First-principles data

Calculations on NaGeSb (P6<sub>3</sub>mc) with WC yield a calculated band gap of 0.00 eV. Calculations on Zr<sub>4</sub>InO<sub>2</sub>Se (P-6m2) with vdW-DF3-opt1 yield a calculated band gap of 0.00 eV. Calculations on ScCo<sub>2</sub>Sn (Fm-3m) (ε<sub>biax</sub> = -1.5% in the (001) plane) with DFT-r2SCAN yield a calculated band gap of 0.00 eV. With HSE06+D3(BJ), we obtain for BiAs<sub>3</sub>S<sub>6</sub> (P2<sub>1</sub>/m) a calculated band gap of 1.40 eV. Measurements on unstrained V3Pt (A15, Pm-3n) find a band gap of 0 eV (a metal, no gap). Calculations on A15 V<sub>3</sub>Pt (under uniaxial strain of +1.5% in the [110] direction) with HISS yield a calculated band gap of 0.00 eV. Calculations on ZrFe<sub>5</sub> (F-43m) (under 5 GPa) with OFR2 yield a calculated band gap of 0.00 eV. Calculations on InAl7N5AsP2 (Pm) (-1% uniaxial strain along [010]) with AM05 yield a calculated band gap of 0.00 eV. Calculations on NaLiSeO4 (F-43m) with DFT-HSE06 yield a calculated band gap of 5.22 eV. Calculations on Rb2TiF6 (Fm-3m) (on the lattice of Cs2TiF6) with DFT-HSE06 yield a calculated band gap of 7.32 eV. With DFT-HSE06, we obtain for KAg<sub>3</sub>HfSe<sub>4</sub> (P-43m) a calculated band gap of 2.11 eV. Experiment gives unstrained OsP4 (r, CdP4 type, P21/c) a band gap of 0.4 eV (powder, 300 to 500 K, thermal gap, twice the resistivity activation energy, resistivity vs temperature). Calculations on OsP<sub>4</sub> (C222<sub>1</sub>) (fixed FeP<sub>4</sub> cell) with LAK yield a calculated band gap of 0.97 eV. Calculations on SiS<sub>2</sub> (P4<sub>2</sub>/nmc) with DD-RSH-CAM yield a calculated band gap of 3.12 eV. With DFT-HSE06, we obtain for BaNi<sub>2</sub>Ga<sub>2</sub> (I4/mmm) a calculated band gap of 0.00 eV. With HISS+SOC, we obtain for Ru<sub>2</sub>RhAl<sub>3</sub> (Cmmm) a calculated band gap of 0.00 eV. With HISS, we obtain for NaLi<sub>3</sub>Be<sub>2</sub>Te<sub>3</sub>S (Cm) a calculated band gap of 3.49 eV. With DFT-HSE06, we obtain for Ag<sub>2</sub>In<sub>2</sub>S<sub>3</sub>Se (C2) a calculated band gap of 1.38 eV.